With r2SCAN, we obtain for an O atom (bonded to 1 In, 1 Ga and 2 Zn; 3.38 Å from the defect) at an O vacancy (charge +2; the missing O was bonded to 1 Ga and 2 Zn; nearest metals Ga at 2.5 Å, Zn at 2.8 Å, Zn at 2.9 Å, In at 3.0 Å and Ga at 3.7 Å) in amorphous InGaZnO<sub>4</sub> with a low mass density of 4.75 g cm⁻³ (remark: not checked against measurements; a learned potential made the glass; without the cell's charged background, about 0.2 eV higher per unit of positive charge; with the core hole its sign may differ) an initial-state oxygen 1s core-electron binding energy minus its mean value in the film without defects of 1.21 eV and an initial-state O 1s core-level binding energy shift relative to the same atom in the defect-free structure of 0.46 eV.